Simulation summary

In5P3As2 (C2), (100) surface, 14.1 Å film by PBEsol -> electron affinity 3.64 eV
alpha-quartz GeO2 (P3121), Cd substituting for Ge, 16.7% Cd by r2SCAN -> lattice constant a 4.952 Å, lattice constant c 6.197 Å, mean distance from the doped site to its 4 nearest neighbours 2.173 Å, change in volume per atom 6.802 %
CuInSi2O6 (#146), Ag on the Cu site (AgCu), 1 in every 4 substituted by MACE-MPA-0 (machine-learned potential) -> substitution energy 0.69 eV
Zr3W3Al2C4 (#156), Ta on the Zr site (TaZr) (site 2 of 3), 1 in every 12 substituted by SevenNet-0 (machine-learned potential) -> substitution energy 0.10 eV
TiNb5Co4Ni2 (#44) by PBEsol -> formation energy -0.20 eV/atom
Al4CO4 (#36) by HSE06@PBE -> calculated band gap 5.14 eV
Sc4Tl3InSe8 (#166) by r2SCAN (remark: doubtful) -> mean electron effective mass 0.84 m_e
CuMoO4(100) (#63), 8.4 Å thick film by HSE06 (remark: doubtful) -> net magnetic moment 0.17 μB/atom
Mn2IrRhCo2Al2 (#115) by r2SCAN -> lattice constant a 4.152 Å, lattice constant c 5.866 Å
Fe2CoPtB2(110) (#42), 7.4 Å thick film by r2SCAN -> density of states within about 0.2 eV of the Fermi level 0.460 states/eV per atom, spin polarisation near the Fermi level -55.92 %, largest spin moment on one atom 3.080 μB
Pt3Al2 (P63/mmc) by r2SCAN+SOC -> calculated band gap 0.00 eV
Sc5SiS5 (C2/m), (100) surface, 11.0 Å film by r2SCAN -> mean distance to the nearest neighbour 2.536 Å, distance between the film's outermost nuclei 9.604 Å, shortest distance between two atoms 2.454 Å
Cd4HgSeTe4(100) (#44), 6.8 Å thick film by HSE06 -> ionization energy 5.74 eV
Ni5Co6 (#12) by r2SCAN (remark: doubtful: it includes the strain energy of another functional's geometry) -> formation energy -0.01 eV/atom
Hf2GaN(11-20) (#166), 6.4 Å thick film by BLYP -> calculated band gap 0.00 eV
Na2AgAuTe2(11-20) (#187), 9.3 Å thick film by HSE06 (remark: doubtful: it includes the strain energy of another functional's geometry) -> surface energy 0.26 J/m2